| compound | symmetry | case | method | result |
|---|---|---|---|---|
| Mo3Tc | No. 225 | wavelength: 633, thickness: 10 | DFT-r2SCAN | chroma √(a*² + b*²) 9; solar absorptance αs (flat surface) 31 %; daylight transmittance at a film thickness of 10 nm 11 %; spectral width of the hyperbolic region 0.00 eV; reflectance contrast between polarisations at 633 nm 0 points |
| LuReOs | No. 74 | no spin | DFT-r2SCAN | mass density 17.30 g/cc; E_coh per atom 7.02 eV atom⁻¹; DOS(EF) 0.729 per eV per atom |
| Ce2SbON | No. 67 | - | DFT-HSE06 | computed lowest direct bandgap 0.33 eV |
| Lu2IrPd | Fm-3m | - | linear response in PBEsol | electron-phonon coupling constant λ 0.17 |
| TlPSe2S | No. 136 | - | r2SCAN+rVV10 | min. optical phonon freq. -30 cm-1; highest Γ-point phonon frequency including LO–TO splitting 520 cm-1 |
| Ti6VC | R3m | - | DFT-r2SCAN | E_f -0.20 eV atom⁻¹ |
| CdZrO3 | R-3 | - | r2SCAN+rVV10 | E_f -2.76 eV atom⁻¹ |
| ScNiSi | No. 62 | - | r2SCAN+rVV10 | mass density 4.99 g/cc; ΔE vs. competing phases -45 meV per atom; E_coh per atom 5.57 eV atom⁻¹; DOS(EF) 0.43 per eV per atom |